DFT results

According to OFR2, TaMoS3Te in P3m1 has a calculated Eg of 0.00 eV.